Formula & Symmetry & Case & Theory & Remark & Specific surface energy [J/m²] \\
\hline
(110)-oriented PtTa surface & P4/nmm & 11.8-Å-thick slab & HSE06 & doubtful: it includes the strain energy of another functional's geometry & 2.2 \\
(110)-oriented Ni₄PtFeMn₄ surface & P4mm & 8.2-Å-thick slab & r2SCAN & - & 2.0 \\
(010)-oriented PdTeSe surface & P2₁/m & 7.8-Å-thick slab & HSE06 & doubtful: it includes the strain energy of another functional's geometry & 0.6 \\
(001)-oriented VTiGe surface & P4/nmm & 14.0-Å-thick slab & PBEsol & - & 2.1 \\
(11-20)-oriented Co₃Ru surface & P-6m2 & 6.4-Å-thick slab & optPBE-vdW & doubtful: it includes the strain energy of another functional's geometry & 2.6 \\
(100)-oriented Sn₄PbSeTe₄ surface & I4/mmm & 8.8-Å-thick slab & r2SCAN & - & 0.2 \\
Pd2AuZn6 & P-62m & (10-10) surface, 6.4 Å film & TM & doubtful: it includes the strain energy of another functional's geometry & 1.6 \\
(11-20)-oriented LuFrS₂ surface & R-3m & 7.9-Å-thick slab & r2SCAN+SOC & - & 0.5 \\
(11-20)-oriented GaPt₂Mg₄Ge surface & P-6m2 & 8.7-Å-thick slab & r2SCAN & - & 1.2 \\
LaAuInGa2 & Imm2 & (100) surface, 4.3 Å film & N12 & - & 0.9 \\
(010)-oriented zirconium ditelluride surface & C2/m & 3.9-Å-thick slab & PET-OMAD-S (machine-learned potential) & - & 0.6 \\
(110)-oriented Cd₂SPo surface & I-42d & 4.4-Å-thick slab & HSEsol & doubtful: it includes the strain energy of another functional's geometry & 0.2 \\